Simulation summary

| Compound | Symmetry | System | Functional | Remark | Result |
|---|---|---|---|---|---|
| PtNi3 | R-3m | (10-10) surface, 5.3 Å film | BEEF-vdW | - | work function 5.10 eV |
| Sc2IrO6 | #136 | substitutional Sr impurity at the Sc site (Sr_{Sc}), 1 in 8 | MS-PBEl | doubtful: it includes the strain energy of another functional's geometry | substitution energy E_sub 4.12 eV |
| La3LuO6 | #148 | - | HSE06 | - | unit-cell edge length a 10.08 Å; lattice constant c 11.69 Å |
| HfZrO4 | I41/amd | neutral Zr-on-Hf antisite, 24-atom cell | DD-PBE0 | - | calculated largest energy gap near the Fermi level 5.154 eV; calculated gap between the highest occupied and lowest unoccupied levels 5.154 eV |
| Hf3Ti4CN6 | R3m | - | LDA | - | near-Fermi-level density of states (DOS, window half-width ≈ 0.4 eV) 0.360 states/eV per atom |
| Ag2AuVSe4 | P-42m | - | HSE06 | doubtful: the cell and its end members may not have kept one structure | ΔH_mix relative to Au3VSe4 (P-43m) and Ag3VSe4 (P-43m) -0.704 meV atom⁻¹ |
| TiCoPtGa | #119 | (100) surface, 5.8 Å film | LDA | - | near-Fermi-level density of states (DOS, window half-width ≈ 0.2 eV) 0.967 states/eV per atom |
| Cu4Zn2Sn2TeS5Se2 | P1 | far pair | GGA-PBEsol | - | E(pair) − E(isolated defects) -0.114 eV |
| LaPtGe2 | Cmcm | - | PET-OMat-S (machine-learned potential) | - | arithmetic mean of the Voigt and Reuss shear moduli 39.02 GPa; Young's modulus (Voigt–Reuss–Hill average) 102.7 GPa; maximum zone-centre phonon frequency ω_max of the modelled cell 227.9 cm-1; ν (Hill average) 0.316; longitudinal sound velocity vl (polycrystalline) 3.958 km s⁻¹; vt (polycrystal) 2.054 km s⁻¹ |
| Ir2AuSi2 | #139 | substitutional Sb impurity at the Si site (Sb_{Si}), 1 in 18 | OFR2 | - | near-Fermi-level density of states (DOS, window half-width ≈ 0.4 eV) 0.200 states/eV per atom |
| ordered GaP0.5As0.5 | #115 | neutral Ga-on-As antisite defect (Ga_{As}), 32-atom cell | r²SCAN | - | average outward relaxation of the first-neighbor shell around the defect 0.022 Å; maximum host-atom displacement Δr_max 0.052 Å |
| Mg2HfZn3 | - | (101) film, about 12 Å thick ({310} on the underlying cubic axes), with Li for the outermost Mg | GGA-PBEsol | - | work function 3.70 eV |
| Rh4PdGa5 | #123 | (110) surface, 8.4 Å film | GGA-PBEsol | - | near-Fermi-level density of states (DOS, window half-width ≈ 0.2 eV) 0.522 states/eV per atom |
| pyrite-type GeN2 | Pa-3 | (001) surface, 11.7 Å film | HSE06 | - | ⟨dNN⟩ 1.615 Å; extent of the slab's atomic coordinates along the surface normal 10.24 Å; shortest interatomic distance 1.433 Å |
| Ga4N3P | #31 | - | GGA-PBEsol | - | calculated largest energy gap near the Fermi level 1.304 eV; calculated gap between the highest occupied and lowest unoccupied levels 1.304 eV |
| Pt3Pd2 | - | (110) film, about 8 Å thick ({100} on the underlying cubic axes) | r²SCAN | - | work function 5.41 eV |